Simulation summary

Q: What does r²SCAN+U give for orthorhombic Ni₃MoO₄(TeO₃)₂ (space group P2₁2₁2₁)?
A: The electron effective mass along a is 6.3 m₀ and the me*[010] is 22 m₀.

Task: estimate the DFT-r2SCAN result for monoclinic Y₂MnO₂Se₂ (space group C2/m).
Answer: mn* at 9° to the bc-plane normal 1.2 m₀, me*[010] 1.3 m₀ and effective mass of electrons at an angle of 9° to the crystallographic c axis 1.4 m₀

Q: What does r²SCAN+rVV10 give for C22H22N6O4 (space group P-1)?
A: The mn* at 8° to the bc-plane normal is 5.3 m₀, the electron effective mass me* at 15° to [01−1] is 7.7 m₀ and the electron effective mass me* at 7° to [011] is 18 m₀.

Q: What does r²SCAN+rVV10 give for orthorhombic As₂SO₆ (space group P2₁2₁2)?
A: The electron effective mass along a is 1.6 m₀, the conduction-band effective mass along c is 1.7 m₀ and the me*[010] is 2.4 m₀.

Q: What does DFT-r2SCAN give for trigonal CaBePH (space group P3m1)?
A: The conduction-band effective mass parallel to the ab plane is 0.49 m₀ and the conduction-band effective mass along c is 0.70 m₀.

Q: What does r²SCAN+rVV10 give for monoclinic CaAgBiTe₃ (space group P2₁/m)?
A: The me*[010] is 0.16 m₀, the effective mass of electrons at an angle of 2° to the crystallographic a axis is 0.40 m₀ and the electron effective mass me* at 2° from the (001) normal is 2.1 m₀.

Q: What does DFT-r2SCAN give for KTP-type potassium germanyl phosphate?
A: The conduction-band effective mass along c is 0.42 m₀, the me*[010] is 0.50 m₀ and the electron effective mass along a is 0.55 m₀.

Task: estimate the r²SCAN+rVV10 result for triclinic C₈H₈N₂OS (space group P-1).
Answer: effective mass of electrons at an angle of 7° to the crystallographic b axis 2.0 m₀, mn* at 21° to the bc-plane normal 15 m₀ and electron effective mass me* at 10° from the (001) normal 24 m₀

Task: estimate the r²SCAN+rVV10 result for C13H14N4S (space group Pc).
Answer: effective mass of electrons at an angle of 17° to the crystallographic c axis 13 m₀, me*[010] 17 m₀ and mn* at 17° to the bc-plane normal 26 m₀

Q: What does r²SCAN+rVV10 give for orthorhombic potassium zinc chloride (K₂ZnCl₄) (space group Pna2₁)?
A: The electron effective mass along a is 0.44 m₀, the conduction-band effective mass along c is 0.45 m₀ and the me*[010] is 0.49 m₀.

Task: estimate the DFT-r2SCAN result for orthorhombic indium antimonate (InSbO₄) (space group Cmmm).
Answer: conduction-band effective mass along c 0.20 m₀, electron effective mass along a 0.22 m₀ and me*[010] 0.28 m₀

Task: estimate the DFT-r2SCAN result for trigonal Ra₃ZnNb₂O₉ (space group P-3m1).
Answer: conduction-band effective mass parallel to the ab plane 1.1 m₀ and conduction-band effective mass along c 2.2 m₀

Q: What does r²SCAN+rVV10 give for monoclinic CaSn₃Se₄ (space group Pm)?
A: The me*[010] is 0.15 m₀, the effective mass of electrons at an angle of 2° to the crystallographic a axis is 0.19 m₀ and the electron effective mass me* at 2° from the (001) normal is 0.32 m₀.

Q: What does DFT-r2SCAN give for Pb2VO2(SeO3)2Cl (space group P21)?
A: The me*[010] is 0.81 m₀ and the electron effective mass along a is 13 m₀.

Q: What does DFT-r2SCAN give for orthorhombic perovskite bismuth indate (space group Pna2₁)?
A: The me*[010] is 0.81 m₀, the conduction-band effective mass along c is 1.3 m₀ and the electron effective mass along a is 2.2 m₀.

Q: What does r²SCAN+rVV10 give for monoclinic IrInH₆ (space group C2)?
A: The me*[010] is 0.43 m₀, the electron effective mass me* at 8° from the (001) normal is 0.71 m₀ and the effective mass of electrons at an angle of 8° to the crystallographic a axis is 2.6 m₀.

Task: estimate the r²SCAN+rVV10 result for monoclinic KBBr₃ (space group P2₁/c).
Answer: effective mass of electrons along the ab-plane normal 0.79 m₀, me*[010] 0.86 m₀ and electron effective mass along a 1.2 m₀

Q: What does r²SCAN+U give for monoclinic Pu₂TiF₈ (space group C2/m)?
A: The electron effective mass along a is 4.9 m₀.

Task: estimate the DFT-r2SCAN result for monoclinic K₂W₃O₉(TeO₃) (space group P2₁/c).
Answer: effective mass of electrons at an angle of 7° to the crystallographic c axis 1.1 m₀ and mn* at 7° to the bc-plane normal 3.7 m₀

Q: What does r²SCAN+rVV10 give for Zn2MnTe3 (space group P3m1)?
A: The conduction-band effective mass parallel to the ab plane is 1.1 m₀ and the conduction-band effective mass along c is 2.6 m₀.

Q: What does r²SCAN+rVV10 give for C6H8N10 (space group P21/c)?
A: The me*[010] is 3.0 m₀, the mn* at 10° to the bc-plane normal is 3.0 m₀ and the effective mass of electrons at an angle of 10° to the crystallographic c axis is 8.8 m₀.

Q: What does DFT-r2SCAN give for LuBiO3 (space group R-3)?
A: The conduction-band effective mass parallel to the ab plane is 1.4 m₀ and the conduction-band effective mass along c is 0.38 m₀.

Task: estimate the r²SCAN+rVV10 result for rhombohedral Er₇IrI₁₂ (space group R-3).
Answer: conduction-band effective mass parallel to the ab plane 4.5 m₀ and conduction-band effective mass along c 1.1 m₀

Q: What does r²SCAN+rVV10 give for Fr2Tl3Br5 (space group C2/m)?
A: The me*[010] is 0.63 m₀, the effective mass of electrons at an angle of 2° to the crystallographic c axis is 0.93 m₀ and the mn* at 2° to the bc-plane normal is 3.1 m₀.

Q: What does r²SCAN+rVV10 give for K3LiPu2S6 (space group C2/m)?
A: The electron effective mass along a is 6.0 m₀ and the me*[010] is 33 m₀.

Task: estimate the r²SCAN+rVV10 result for KNaCe2Se4 (space group P2/m).
Answer: me*[010] 12 m₀ and effective mass of electrons at an angle of 4° to the crystallographic a axis 41 m₀

Q: What does r²SCAN+rVV10 give for Ca5Ga2Sb6 (space group Pbam)?
A: The conduction-band effective mass along c is 0.15 m₀, the me*[010] is 0.32 m₀ and the electron effective mass along a is 1.5 m₀.

Task: estimate the r²SCAN+rVV10 result for Tl3U2NpS6 (space group C2/m).
Answer: me*[010] 0.22 m₀ and electron effective mass along a 0.34 m₀

Q: What does DFT-r2SCAN give for PbTeO4 (space group C2/c)?
A: The effective mass of electrons at an angle of 17° to the crystallographic c axis is 0.98 m₀, the me*[010] is 1.0 m₀ and the mn* at 17° to the bc-plane normal is 3.5 m₀.

Q: What does r²SCAN+rVV10 give for triclinic BaBi₂F₁₂ (space group P1)?
A: The effective mass of electrons at an angle of 2° to the crystallographic b axis is 1.0 m₀, the effective mass of electrons at an angle of 24° to the crystallographic a axis is 1.4 m₀ and the electron effective mass me* at 13° from the (001) normal is 1.6 m₀.

Q: What does DFT-r2SCAN give for Y6IrO12 (space group R-3)?
A: The conduction-band effective mass parallel to the ab plane is 26 m₀ and the conduction-band effective mass along c is 39 m₀.

Task: estimate the r²SCAN+rVV10 result for triclinic CdAl₂Te₃Se (space group P1).
Answer: electron effective mass me* at 5° to [110] 0.18 m₀, electron effective mass me* at 6° to [1−10] 0.23 m₀ and electron effective mass me* at 3° from the (001) normal 0.46 m₀